DFT results

| Crystal | System | Theory | Remark | Result |
|---|---|---|---|---|
| Si(110) surface with its remaining dangling bonds terminated by H | reaction AsH3(g) → AsH2* + H* (dissociative adsorption) at two bonded surface atoms (bare Si and bare Si), A = 1.25 nm² per surface cell | rev-vdW-DF2//r2SCAN+rVV10 | r2SCAN+rVV10 missed its lab check on barriers | activation barrier (from the adsorbed state) 0.46 eV; transition-state energy (relative to the separated reactants) -0.23 eV; reverse barrier 2.09 eV |
| (0001)-oriented α-quartz (SiO$_2$) with 9.7 × 10¹⁴ geminal surface hydroxyls per cm² | etch step (*O)2SiF2 + MeOH(g) → (*O)SiF2(OCH3) + *OH (MeOH breaking the Si-O back bond), simulation cell of 1.44 nm² | HSE06-D3(BJ)//r2SCAN+rVV10 with a CCSD(T) cluster correction | r2SCAN+rVV10 missed its lab check on barriers; a higher saddle may lie on the way | activation barrier (from the adsorbed state) 1.50 eV; transition-state energy (relative to the separated reactants) 0.72 eV; reverse barrier 0.89 eV |
| H-covered AlN(0001) surface | reaction CH3(g) + H* → CH4(g) (abstraction by a radical) at a surface Al atom, 75% H coverage of the top-layer atoms, lateral cell area 1.00 nm² | r2SCAN+rVV10 | this method missed its lab check on barriers | activation barrier (from the adsorbed state) 0.45 eV; transition-state energy (relative to the separated reactants) -0.62 eV; reverse barrier (from the adsorbed products) 0.93 eV; overall barrier (largest rise from any state to a later one, desorption included) 0.59 eV |
| clean TiN(100) surface | reaction BuCN → C5H8N* + H* (by C-H scission, on the surface's metal atoms; BuCN = pentanenitrile), A = 1.16 nm² per cell | optB88-vdW//r2SCAN+rVV10 | r2SCAN+rVV10 missed its lab check on barriers | activation barrier (from the adsorbed state) 1.43 eV; transition-state energy (relative to the separated reactants) 0.38 eV |
| bare W(110) | reaction Zr(NMe2)4 → C8H23N4Zr* + H* (by C-H scission; Zr(NMe2)4 = tetrakis(dimethylamido)zirconium), 1.13 nm² cell | rev-vdW-DF2//r2SCAN+rVV10 | r2SCAN+rVV10 missed its lab check on barriers | activation barrier (from the adsorbed state) 0.37 eV; transition-state energy (relative to the separated reactants) -3.21 eV |
| amorphous Ta2O5 with 4.7 OH per nm² | reaction O-H* + Ru(tmm)(CO)3 → O-Ru(CO)3(tmm·H)* (Ru(tmm)(CO)3 = tricarbonyl(trimethylenemethane)ruthenium), 1.27 nm² cell | optB88-vdW//r2SCAN+rVV10 | r2SCAN+rVV10 missed its lab check on barriers; a lower path may exist; one patch of a glass that a learned potential made; the slab has a lower form | activation barrier (from the adsorbed state) 1.13 eV; transition-state energy (relative to the separated reactants) 0.06 eV |
| a-Al$_2$O$_3$ with an OH site density of 7.2 sites/nm² | reaction O-H* + Mo(PhEt)2 → O-Mo(PhEt)(PhEt·H)* (Mo(PhEt)2 = bis(ethylbenzene)molybdenum) at a full inhibitor layer of butylphosphonic acid (bound by BuPO3H2 + OH* → PC4H10O3* + H2O; 5.4 per nm²), less one molecule per cell,, A = 1.11 nm² per cell | optB88-vdW//r2SCAN+rVV10 | not checked against measurements; crowded by its periodic images; from a constrained structure, not a true saddle; one patch of a glass that a learned potential made; the reference layer relaxed to a lower form; the slab has a lower form | activation barrier (from the adsorbed state) 8.82 eV |
| non-crystalline Si$_3$N$_4$ with 4.3 surface NH$_2$ and 4.3 surface NH per square nanometer | reaction AcOH → OAc* + H* (by O-H scission, opening one of the surface's Si-N bonds; AcOH = acetic acid), A = 1.16 nm² per cell | ωB97M-V//r2SCAN+rVV10 | r2SCAN+rVV10 missed its lab check on barriers; its edge-sharing tetrahedra may be unusually reactive; one patch of a glass that a learned potential made; the slab has a lower form | activation barrier (from the adsorbed state) 0.42 eV; transition-state energy (relative to the separated reactants) -0.52 eV |
| Ge(100)-(2×1), with one F on each dimer atom | etch step (*Ge)2(*GeF)GeF + HF(g) → (*Ge)(*GeF)GeF2 + *GeH (HF breaking the Ge-Ge back bond), 1.28 nm² cell | HSE06-D3(BJ)//r2SCAN+rVV10 | r2SCAN+rVV10 missed its lab check on barriers | activation barrier (from the adsorbed state) 1.85 eV; transition-state energy (relative to the separated reactants) 1.38 eV; reverse barrier 1.01 eV |
| hydroxylated m-HfO$_2$($\bar{1}$11) (2.3 terminal OH nm⁻², 2.3 bridging OH nm⁻²) | reaction O-H* + Hf(MeCp)2Me(OMe) → O-Hf(MeCp)2Me* + MeOH (first ligand exchange), A = 1.31 nm² per surface cell | rev-vdW-DF2//r2SCAN+rVV10 | r2SCAN+rVV10 missed its lab check on barriers; a lower path may exist | activation barrier (from the adsorbed state) 0.43 eV; transition-state energy (relative to the separated reactants) -0.65 eV; reverse barrier (from an intermediate) 0.26 eV; overall barrier (largest rise from any state to a later one, desorption included) 0.49 eV |
| hydroxylated monoclinic ZrO2(-111), with 4.5 bridging OH per nm² | reaction BuPO3H2 → O2P(OH)Bu* + H* (by O-H scission; BuPO3H2 = butylphosphonic acid), 1.33 nm² cell | rev-vdW-DF2//r2SCAN+rVV10 | r2SCAN+rVV10 missed its lab check on barriers; a lower path may exist; includes a rearrangement of the surface | activation barrier (from the adsorbed state) 0.01 eV |
| model native oxide of Mo: a-MoO$_3$, 4.1 OH nm⁻² | reaction HfCl4 → HfCl3* + Cl*, A = 1.46 nm² per cell | r2SCAN+rVV10 | this method missed its lab check on barriers; from a constrained structure, not a true saddle; one patch of a glass that a learned potential made | activation barrier (from the adsorbed state) 0.45 eV; transition-state energy (relative to the separated reactants) -0.71 eV |
| clean (110) surface of molybdenum | reaction AlMe3 → C3H8Al* + H* (by C-H scission; AlMe3 = trimethylaluminium), A = 1.12 nm² per cell | rev-vdW-DF2//r2SCAN+rVV10 | r2SCAN+rVV10 missed its lab check on barriers; a lower path may exist; a lower, reacted state exists | activation barrier (from the adsorbed state) 0.49 eV |
| H-terminated Si$_{0.5}$Ge$_{0.5}$(100)-(2×1) with one H per dimer atom | reaction Si-H* + SiH2Cl2 → Si-SiH2Cl* + HCl (ligand exchange on a hydrogen-ended surface), A = 1.22 nm² per surface cell | RPBE//r2SCAN+rVV10 | not checked against measurements; one random arrangement of the alloy | activation barrier (from the adsorbed state) 2.02 eV; transition-state energy (relative to the separated reactants) 2.29 eV; reverse barrier (from the adsorbed products) 1.17 eV; overall barrier (largest rise from any state to a later one, desorption included) 2.29 eV |
| otherwise clean Si(001)-2×1, with one Sb atom as the first atom's partner in its dimer | reaction H* + H* → H2(g) (recombinative desorption) at neighbouring atoms of two dimers in one row (Si-H and Si-H), 2.36 nm² cell | HSE06-D3(BJ)//r2SCAN+rVV10 | r2SCAN+rVV10 missed its lab check on barriers; a bare dimer is flat rather than buckled in some state | activation barrier 2.25 eV; reverse barrier (from the adsorbed products) 0.10 eV |
| clean InP(110) | reaction CBr4(g) → CBr3* + Br* (dissociative adsorption; CBr3 goes to the P atom and Br to the In atom) at two top atoms that surface each other across a trough (bare In and bare P), 1.47 nm² cell | rev-vdW-DF2//r2SCAN+rVV10 | r2SCAN+rVV10 missed its lab check on barriers; its electronic state is in doubt | activation barrier (from the adsorbed state) 0.71 eV; transition-state energy (relative to the separated reactants) 0.05 eV; overall barrier (largest rise from any state to a later one) 0.71 eV |